Calculated properties

Crystal, Space group, Functional, Magnetic moment per atom [μB per atom]
Ca3GeSe4, "R3m, No. 160", r2SCAN+rVV10, 0.00
C15 YIr2, Fd-3m, r²SCAN, 0.00
Tl-1212 TlSr2CaCu2O7, -, r2SCAN+rVV10, 0.00
KCu2S2, "P-3m1, No. 164", r2SCAN+rVV10, 0.00
ZrTe2Br2, "C2/m, No. 12", r2SCAN+rVV10, 0.00
BaP8, "P-1, No. 2", r²SCAN, 0.00
CsGeBr2Cl, "Cmcm, No. 63", r2SCAN+rVV10, 0.00
CsCuICl2, "I4/mcm, No. 140", r2SCAN+rVV10, 0.00
Cs2ZrSnTe4, "Ama2, No. 40", r2SCAN+rVV10, 0.00
CsSnCl3, "Cmc21, No. 36", r2SCAN+rVV10, 0.00
Nb3RhH, "P42/mmc, No. 131", r2SCAN+rVV10, 0.00
KRhTe2, "P-3m1, No. 164", r2SCAN+rVV10, 0.00
ordered Sn0.5Ge0.5F2, "P21, No. 4", rev-vdW-DF2, 0.00
Ba2ZnF6, "I4/mmm, No. 139", HSE06, 0.00
SrPt4Ge12, Im-3, r²SCAN, 0.00
Hf3Pd4Bi4, Amm2, r²SCAN, 0.00
K3BAs2, "C2/c, No. 15", r²SCAN, 0.00
La3ZrSb2, "P-4m2, No. 115", r²SCAN, 0.14
Ca5MgP4, "Pmn21, No. 31", r2SCAN+rVV10, 0.00
HfTiO4, P-4m2, r²SCAN, 0.00
La4Lu, "R-3m, No. 166", r2SCAN+rVV10, 0.00
1:2 ordered perovskite Ba3CaNb2O9, -, r²SCAN, 0.00
Tl3SeCl, "Cmcm, No. 63", r2SCAN+rVV10, 0.00
CaPd2B2C, "I4/mmm, No. 139", r²SCAN, 0.00